DFT results

| formula | space group | case | functional | work function [eV] |
|---|---|---|---|---|
| La2Bi | I4/mmm, #139 | (110) face, top layer La, then LaBi | r2SCAN+rVV10 | 2.94 |
| Rh3PtGe4 | Pm, #6 | (011) face, top layer 2 Ge, then 2 Rh | r²SCAN | 4.45 |
| Nb2Cr4Si5 | Ibam, #72 | (010) face, top layer CrSi, then Nb | r²SCAN | 4.50 |
| η-Ti3N2 | R-3m | (01-15) surface, ending in Ti over N | r²SCAN | 3.58 |
| Heusler Cu2MnSn | - | (110) face, top layer Cu2MnSn, then Cu2MnSn | r²SCAN | 4.49 |
| Ti3B2 | P4/mbm, #127 | (110) face, top layer Ti, then B | r²SCAN | 3.60 |
| WRh3 | P63/mmc | (0001) surface, ending in WRh3 over WRh3 | r²SCAN | 5.28 |
| Y2Rh3Ge | R-3m, #166 | (10-11) face, top layer half a plane of Rh, then Y | r²SCAN | 3.14 |
| SrY2RhO6 | P2_1/c, #14 | (001) face, top layer O, then O and SrRh | r²SCAN | 3.75 |
| LaCo3Ga2 | P6/mmm, #191 | (10-10) face, top layer half a plane of Co, then Co | r²SCAN | 3.57 |
| Nb2RuPtSn2 | I-42d | (101) surface, ending in half a plane of NbSn over Pt, NbSn and Ru | r²SCAN | 4.26 |
| Fe3CoSi4 | R3, #146 | (10-11) face, top layer Fe, then Si and CoSi | r²SCAN | 4.36 |
| Zr8CN2 | C2/m, #12 | (001) face, top layer Zr4N, then C | r²SCAN | 4.02 |
| HfVGe | P4/nmm, #129 | (101) face, top layer half a plane of Hf, then V | r²SCAN | 3.58 |
| Ca2MgPt2 | Immm, #71 | (011) face, top layer half a plane of Mg, then Pt | r²SCAN | 3.34 |
| Ho3Pt | Pnma, #62 | (010) face, top layer Ho, then HoPt | r²SCAN | 2.93 |